Simulation summary

With DFT-HSE06, we obtain for p-type conduction in cubic AlPrO3 a Seebeck coefficient at 300 K (doping 1e+18 per cm³) of 633 μV/K, a Seebeck coefficient at 300 K (doping 1e+19 per cm³) of 435 μV/K, a Seebeck coefficient at 300 K (doping 1e+20 per cm³) of 243 μV/K and a Seebeck coefficient at 300 K (doping 1e+21 per cm³) of 89 μV/K.
With DFT-r2SCAN, we obtain for BeHgTe2 in No. 33 (remark: signs depend on the cell's orientation) a second-harmonic coefficient (d33) of -120 pm/V, a second-harmonic coefficient (d32) of 51.9 pm/V and a second-harmonic coefficient (d31) of 36.9 pm/V.